AgCd₂AlS₄ (space group #121)
functional: DFT-HSE06
n-type Fermi surface complexity factor N_v*K* from HSE06: 1
m_e* (HSE06, lightest direction): 0.22 m_e
effective mass m* of electrons along the axis of largest mass from the HSE06 hybrid functional: 0.22 m_e
smallest HSE06 direct gap between the first and second conduction bands near the band edge: 1.67 eV
assured Fermi surface complexity factor for electrons from HSE06: 1
assured DOS mass m_d* for electrons from HSE06: 0.21 m_e

ordered CdSn₀.₅Ge₀.₅P₂ (space group #82)
functional: DFT-HSE06
n-type Fermi surface complexity factor N_v*K* from HSE06: 0.9
m_e* (HSE06, lightest direction): 0.10 m_e
effective mass m* of electrons along the axis of largest mass from the HSE06 hybrid functional: 0.11 m_e
smallest HSE06 direct gap between the first and second conduction bands near the band edge: 0.66 eV
assured Fermi surface complexity factor for electrons from HSE06: 0.9
assured DOS mass m_d* for electrons from HSE06: 0.10 m_e

BaYAgTe₃ (space group #63)
functional: DFT-HSE06
n-type Fermi surface complexity factor N_v*K* from HSE06: 1.2
m_e* (HSE06, lightest direction): 0.30 m_e
effective mass m* of electrons along the axis of largest mass from the HSE06 hybrid functional: 0.97 m_e
smallest HSE06 direct gap between the first and second conduction bands near the band edge: 0.31 eV
assured Fermi surface complexity factor for electrons from HSE06: 1.2
assured DOS mass m_d* for electrons from HSE06: 0.62 m_e

Ag₂BeSiS₄ (space group #82)
functional: DFT-HSE06
n-type Fermi surface complexity factor N_v*K* from HSE06: 1
m_e* (HSE06, lightest direction): 0.27 m_e
effective mass m* of electrons along the axis of largest mass from the HSE06 hybrid functional: 0.28 m_e
smallest HSE06 direct gap between the first and second conduction bands near the band edge: 0.12 eV
assured Fermi surface complexity factor for electrons from HSE06: 1
assured DOS mass m_d* for electrons from HSE06: 0.26 m_e

LaZnGeH (space group #156)
functional: DFT-HSE06
n-type Fermi surface complexity factor N_v*K* from HSE06: 2.2
m_e* (HSE06, lightest direction): 0.12 m_e
effective mass m* of electrons along the axis of largest mass from the HSE06 hybrid functional: 0.58 m_e
smallest HSE06 direct gap between the first and second conduction bands near the band edge: 1.3 eV
assured Fermi surface complexity factor for electrons from HSE06: 2.2
assured DOS mass m_d* for electrons from HSE06: 0.43 m_e

NaBiO₂ (space group #15)
functional: DFT-HSE06
n-type Fermi surface complexity factor N_v*K* from HSE06: 1.2
m_e* (HSE06, lightest direction): 0.32 m_e
effective mass m* of electrons along the axis of largest mass from the HSE06 hybrid functional: 1.01 m_e
smallest HSE06 direct gap between the first and second conduction bands near the band edge: 1.4 eV
assured Fermi surface complexity factor for electrons from HSE06: 1.2
assured DOS mass m_d* for electrons from HSE06: 0.54 m_e

Ag2ZnSiS4 (space group I-4)
functional: DFT-HSE06
n-type Fermi surface complexity factor N_v*K* from HSE06: 1
m_e* (HSE06, lightest direction): 0.24 m_e
effective mass m* of electrons along the axis of largest mass from the HSE06 hybrid functional: 0.25 m_e
smallest HSE06 direct gap between the first and second conduction bands near the band edge: 0.79 eV
assured Fermi surface complexity factor for electrons from HSE06: 1
assured DOS mass m_d* for electrons from HSE06: 0.23 m_e

BiScO4 (space group P2/c)
functional: DFT-HSE06
n-type Fermi surface complexity factor N_v*K* from HSE06: 1
m_e* (HSE06, lightest direction): 0.36 m_e
effective mass m* of electrons along the axis of largest mass from the HSE06 hybrid functional: 0.75 m_e
smallest HSE06 direct gap between the first and second conduction bands near the band edge: 1.63 eV
assured Fermi surface complexity factor for electrons from HSE06: 1
assured DOS mass m_d* for electrons from HSE06: 0.44 m_e